Calculated properties

* glassy InGaZnO4, Ga atom (neighbours O at 1.80, 1.83 and 1.84 Å; H at 1.66 Å; nearest metal Zn at 2.91 Å; 1.66 Å from the defect) at an O vacancy holding one H (charge +1; as H on metal; the missing O was bonded to 1 In, 1 Ga and 1 Zn; nearest metals Ga at 2.0 Å, Zn at 2.0 Å, In at 2.5 Å, Zn at 3.2 Å and In at 3.4 Å): HSE06 on r²SCAN geometries (remark: such values missed their lab check; a learned potential made the glass) quadrupole coupling C_Q of ⁷¹Ga 13.7 MHz, field-gradient asymmetry η 0.62
* In-Ga-Zn oxide (amorphous, 2:2:1 metal atomic ratio), Ga atom (neighbours O at 1.83, 1.89, 1.95 and 2.01 Å; H at 1.82 Å; nearest metal In at 3.03 Å; 1.82 Å from the defect) at interstitial H (charge -1; as H on metal; nearest metals Ga at 1.8 Å, In at 1.9 Å, Ga at 2.8 Å, In at 3.1 Å and In at 3.3 Å): HSE06 on r²SCAN geometries (remark: such values missed their lab check; a learned potential made the glass; usually not the lowest form at this charge) quadrupole coupling C_Q of ⁷¹Ga 11.3 MHz, field-gradient asymmetry η 0.74
* In-Ga-O in the amorphous phase (In:Ga at. ratio 3:1), Ga atom (bonded to 4 O; 3.44 Å from the defect) at interstitial H (charge +1; as a hydroxyl; nearest metals In at 2.4 Å, Ga at 2.6 Å, In at 2.7 Å, In at 2.9 Å and Ga at 3.2 Å): LAK on r²SCAN geometries (remark: such values missed their lab check; a learned potential made the glass) quadrupole coupling C_Q of ⁷¹Ga 17.7 MHz
* glassy Ga2O3, Ga atom (bonded to 6 O; to 4 O without the defect; 3.55 Å from the defect) at an O vacancy holding one H (charge +1; as H on metal; the missing O was bonded to 3 Ga; nearest metals Ga at 1.7 Å, Ga at 1.8 Å, Ga at 2.4 Å, Ga at 3.0 Å and Ga at 3.1 Å): DFT (r2SCAN) (remark: such values missed their lab check; a learned potential made the glass; includes a lasting rearrangement of the glass) quadrupole coupling C_Q of ⁷¹Ga -13.4 MHz, field-gradient asymmetry η 0.34
* In-Ga-Zn oxide (amorphous, 1:3:2 metal atomic ratio), Ga atom (bonded to 5 O; 3.93 Å from the defect) at an O vacancy holding one H (charge +1; as H on metal; the missing O was bonded to 1 Ga and 3 Zn; nearest metals Ga at 1.7 Å, Zn at 2.1 Å, Zn at 2.1 Å, Zn at 2.3 Å and Ga at 3.0 Å): DFT (r2SCAN) (remark: such values missed their lab check; a learned potential made the glass) quadrupole coupling C_Q of ⁷¹Ga 33.3 MHz, field-gradient asymmetry η 0.14